Simulation summary

| Formula | Symmetry | System | Method | Remark | Formation energy [eV] |
|---|---|---|---|---|---|
| Sr4Zn3Ga | #25 | neutral vacancy on the Zn sublattice (site 1 of 3), supercell size: 32 atoms, reference: pure elements | HSE06 | doubtful: it includes the strain energy of another functional's geometry | 0.62 |
| Ti2Zn3Al3 | Pmmm | neutral Al vacancy (site 2 of 3), 32-atom cell, from the pure elements | PBEsol | - | 2.19 |
| In6P2As3Sb | #115 | neutral Sb-on-As antisite (site 2 of 2), supercell size: 24 atoms, reference: pure elements | PBEsol | - | 0.44 |
| ordered W0.25Mo0.75Se0.5Te1.5 | #8 | neutral Se-on-Te antisite (site 1 of 6), supercell size: 24 atoms, reference: pure elements | rVV10 | - | -0.58 |
| InAuNiSn | #156 | neutral vacancy on the Sn sublattice (site 3 of 3), supercell size: 36 atoms, reference: pure elements | HSE06 | doubtful: it includes the strain energy of another functional's geometry | 2.05 |
| AgZn4 | #12 | neutral vacancy on the Ag sublattice, 30-atom simulation cell, Zn-rich chemical potentials | PET-OMat-S (machine-learned potential) | - | 0.42 |
| Ge2BiGaTe5 | #160 | neutral vacancy on the Ge sublattice (site 2 of 2), supercell size: 36 atoms, reference: pure elements | r2SCAN | doubtful: it includes the strain energy of another functional's geometry | 0.30 |
| Ta2WMo2 | #42 | neutral vacancy on the Mo sublattice (8-fold site), supercell size: 35 atoms, reference: pure elements | BEEF-vdW | doubtful: it includes the strain energy of another functional's geometry | 3.89 |